{"compound": "Co₇Ge₄", "space_group": "#63", "method": "a learned potential, harmonic, on a structure that the potential relaxed and DFT didn't", "lowest optical phonon at Γ (negative if imaginary) by a learned potential [cm⁻¹]": -26, "highest phonon at Γ without the LO shift by a learned potential [cm⁻¹]": 337, "lowest phonon among the waves that double the cell (negative if imaginary) by a learned potential [cm⁻¹]": -34, "most imaginary phonon (negative, or 0 if there is none) by a learned potential [cm⁻¹]": -34, "top of the phonon spectrum by a learned potential [cm⁻¹]": 339}
{"compound": "I-Cu₂MoS₄", "space_group": "#121", "method": "r2SCAN+rVV10", "bulk modulus [GPa]": 33}
{"compound": "PbV2O7", "space_group": "Pa-3", "method": "r2SCAN+U", "bulk modulus [GPa]": 50}
{"compound": "(1 1 1̄)-oriented Mg₄NiV₃P₁₆O₄₈ surface", "space_group": "#2", "method": "r2SCAN+U", "surface energy [J/m2]": 1.19}
{"compound": "LaTiClF₆", "space_group": "#11", "method": "r2SCAN meta-GGA", "formation energy [eV/atom]": -3.81}
{"compound": "Ba₂BeSiO₂N₂", "space_group": "#5", "method": "HSE06 hybrid DFT", "calculated least direct gap [eV]": 4.28}
{"compound": "SrZn₂(AsO₄)₂", "space_group": "#14", "method": "r2SCAN meta-GGA", "shear modulus [GPa]": 21, "Young's modulus [GPa]": 56}
{"compound": "La₃Sc₅O₁₂", "space_group": "#6", "method": "HSE06 hybrid DFT", "volume [Å³/atom]": 12.8}
{"compound": "(0 1 0)-oriented Be₂BPN₄ surface", "space_group": "#7", "method": "r2SCAN meta-GGA", "surface energy [J/m2]": 1.39}
{"compound": "tetragonal BiOBr", "space_group": "#129", "method": "r2SCAN+D4", "density [g/cm³]": 7.97, "energy above competing phases [meV/atom]": -79, "experiment": "density = 8.08 g/cm³ (288 K)"}
{"compound": "(0 0 1)-oriented RuZnSn surface", "space_group": "#63", "method": "the study of a molecule's splitting in DFT (r2SCAN, on a path from the gas that only a learned potential relaxed)", "remark": "on (001)", "barrier to splitting gaseous H2 in r2SCAN [eV]": 0}
{"compound": "(112̄3)-oriented Mg₃Ni₃Al₂ surface", "space_group": "#166", "system": "NM calculation", "method": "r2SCAN meta-GGA", "surface energy [J/m2]": 1.60}
{"compound": "(011̄2)-oriented Ag₈BeAl₇O₁₆ surface", "space_group": "#166", "system": "slab: large", "method": "the study of adsorption in BEEF-vdW (on RPBE's structures)", "spread of the adsorption energy of O over BEEF-vdW's ensemble [eV]": 0.40, "spread of the adsorption energy of OOH over BEEF-vdW's ensemble [eV]": 0.30, "spread of the adsorption energy of O less that of OOH over BEEF-vdW's ensemble [eV]": 0.35}
{"compound": "Sb4Si3O12", "space_group": "I-43d", "method": "r2SCAN+rVV10", "bulk modulus [GPa]": 48}
{"compound": "(1 1 1)-oriented Y₂BiInS₆ surface", "space_group": "#73", "method": "r2SCAN meta-GGA", "ionization energy [eV]": 6.05}
{"compound": "(0 0 1)-oriented CsLiO surface", "space_group": "#62", "method": "r2SCAN meta-GGA", "semilocal ionisation energy [eV]": 2.00, "semilocal electron affinity [eV]": -0.78}
{"compound": "PbLa6O4(PO4)4", "space_group": "P-1", "method": "HSE06 hybrid DFT", "formation energy [eV/atom]": -3.08}
{"compound": "Li₇YZr₂N₆", "space_group": "#162", "method": "r2SCAN meta-GGA", "bulk modulus [GPa]": 132}
{"compound": "ZnBeTe₂", "space_group": "#160", "method": "HSE06+D3", "formation energy [eV/atom]": -0.45}
{"compound": "VW", "space_group": "Imma", "method": "r2SCAN meta-GGA", "net magnetic moment [μB/atom]": 0.00}
{"compound": "GeS₂", "space_group": "#137", "method": "HSE06 hybrid DFT", "calculated least direct gap [eV]": 2.47, "calculated band gap with spin-orbit coupling [eV]": 2.24, "experiment": "GeS2 (amorphous): optical gap = 3.07 eV"}
{"compound": "(2 0 1̄)-oriented Ag₅CdBeAl₅Te₁₂ surface", "space_group": "#5", "method": "r2SCAN meta-GGA", "surface energy [J/m2]": 0.32}
{"compound": "MgAl₂Si₁₀O₂₄", "space_group": "#1", "method": "r2SCAN meta-GGA", "formation energy [eV/atom]": -2.98}
{"compound": "CdAl₂GeAs₄", "space_group": "#82", "method": "r2SCAN+rVV10", "shear modulus [GPa]": 37, "Young's modulus [GPa]": 96}
{"compound": "Ba40ZrBi15O16", "space_group": "I4/mmm", "method": "r2SCAN+rVV10", "remark": "the magnetic order is undecided", "net magnetic moment [μB/atom]": 0.00}
{"compound": "Ge₂SiN₄", "space_group": "#148", "method": "r2SCAN meta-GGA", "volume [Å³/atom]": 11.7}
{"compound": "BeAlF₅", "space_group": "#62", "method": "r2SCAN meta-GGA", "shear modulus [GPa]": 42, "Young's modulus [GPa]": 102}
{"compound": "Ca₄PBr₅", "space_group": "#11", "method": "r2SCAN+rVV10", "shear modulus [GPa]": 14, "Young's modulus [GPa]": 35}
{"compound": "(0001)-oriented MgIn₄As₄Te surface", "space_group": "#164", "method": "r2SCAN+rVV10", "work function [eV]": 6.55}
{"compound": "Ga₃Al₂O₆(AsO₄)", "space_group": "#31", "method": "G0W0 with spin-orbit coupling", "calculated band gap [eV]": 6.28}
{"compound": "NaLa2Sb2TeSeI", "space_group": "P4/nmm", "method": "r2SCAN+rVV10", "calculated band gap [eV]": 0.00}
{"compound": "MgBeTe₂", "space_group": "#92", "method": "r2SCAN+rVV10", "formation energy [eV/atom]": -0.66}